{"compound": "orthorhombic Al4 Cu1 Pd1 Sc2(110) slab", "space_group": "Amm2", "system": "slab thickness = 8.8 Å", "method": "r2SCAN+rVV10", "vacuum work function [eV]": 4.40}
{"compound": "MgPd5Zn2", "space_group": "I4/mmm", "system": "(100) surface, 10.2 Å film", "method": "HSE06 hybrid DFT", "remark": "doubtful: it includes the strain energy of another functional's geometry", "surface formation energy [J/m²]": 1.35}
{"compound": "monoclinic Mo3 Nb1 S3 Se5", "space_group": "Cm", "system": "neutral vacant Se site (site 5 of 5), periodic cell with 24 atoms", "method": "r2SCAN+rVV10", "average nearest-neighbor outward relaxation at the defect site [Å]": -0.031, "largest displacement magnitude among host-lattice atoms [Å]": 0.061}
{"compound": "trigonal Al2 C2 Nb3 W1", "space_group": "P3m1", "system": "neutral interstitial N, 32-atom cell, μi = μi(pure element)", "method": "r2SCAN meta-GGA", "defect formation energy [eV]": -1.34}
{"compound": "orthorhombic Al2 In1 Y5", "space_group": "Fmmm", "system": "neutral Al-on-Y antisite (4-fold site), periodic cell with 32 atoms", "method": "DFT-LDA", "density of states N(E) averaged over approximately EF ± 0.4 eV [states/eV per atom]": 1.094}
{"compound": "trigonal Na2 P2 Th1(10-11) slab", "space_group": "P-3m1", "system": "slab thickness = 10.1 Å", "method": "r2SCAN+D4+SOC", "remark": "doubtful: it includes the strain energy of another functional's geometry", "surface formation energy [J/m²]": 0.62}
{"compound": "monoclinic Ba1 Pd1 S1 Se1", "space_group": "P21/m", "method": "r2SCAN meta-GGA", "effective mass of electrons [m_e]": 0.57}
{"compound": "monoclinic C4 N6 Nb2 Sn1 Zr7", "space_group": "Cm", "system": "dopants far apart", "method": "HSE06 hybrid DFT", "remark": "doubtful: it includes the strain energy of another functional's geometry", "E_int of the pair (< 0 for attraction) [eV]": 0.018}
{"compound": "cubic Nb2 Ti1 V1", "space_group": "F-43m", "method": "SevenNet-0 (machine-learned potential)", "isotropic shear modulus μ (Hill approximation) [GPa]": 14.57, "Hill-averaged Young's modulus [GPa]": 42.31, "C11 [GPa]": 187.1, "C12 [GPa]": 126.5, "C44 [GPa]": 8.49, "VRH Poisson's ratio": 0.452}
{"compound": "Pt2 Rh1", "system": "(001) film, about 12 Å thick, with nickel in place of the outermost platinum", "method": "HSE06 hybrid DFT", "theoretical band gap [eV]": 0.00}
{"compound": "weberite calcium pyroantimonate", "method": "HSE06 hybrid DFT", "heat of formation [eV/atom]": -2.23}
{"compound": "BaNiZnAs2", "space_group": "I-4m2", "method": "DFT (PBEsol)", "density of states N(E) averaged over approximately EF ± 0.2 eV [states/eV per atom]": 0.584}
{"compound": "U2N2Te", "space_group": "I4/mmm", "method": "DFT (PBEsol)", "density of states N(E) averaged over approximately EF ± 0.2 eV [states/eV per atom]": 1.451, "degree of spin polarisation around EF [%]": 97.97, "maximum atom-resolved spin moment [Bohr magnetons]": 1.462}
{"compound": "cubic Co1 Ga1 Mn1 Nb1(110) slab", "space_group": "F-43m", "system": "slab thickness = 8.3 Å", "method": "DFT-LDA", "remark": "doubtful: it includes the strain energy of another functional's geometry", "surface formation energy [J/m²]": 2.68}
{"compound": "trigonal Pt1 S3 Te1 Zr1", "space_group": "P3m1", "system": "neutral vacant Te site, periodic cell with 24 atoms", "method": "HISS", "theoretical maximum gap around the Fermi energy [eV]": 0.399, "theoretical energy gap between occupied and unoccupied states [eV]": 0.399}
{"compound": "monoclinic Mg1 Rb2 Se4 Zn2(010) slab", "space_group": "C2/m", "system": "slab thickness = 6.0 Å", "method": "HSE06 hybrid DFT", "surface formation energy [J/m²]": 0.47}